DFT results

formula  case  functional  remark  transition-state energy relative to the adsorbed state [eV]  TS energy relative to separated reactants [eV]
(111) face of TiN with a complete NH adlayer in the bulk-continuation nitrogen sites  reaction N-H* + Ru(dmbd)(CO)3 → N-Ru(CO)3(dmbd·H)* (Ru(dmbd)(CO)3 = tricarbonyl(2,3-dimethylbutadiene)ruthenium), 0.93 nm² supercell  r2SCAN+rVV10  this method missed its lab check on barriers; a structure isn't fully relaxed; crowded by its periodic images; the path was followed in a higher electronic state  2.12  1.45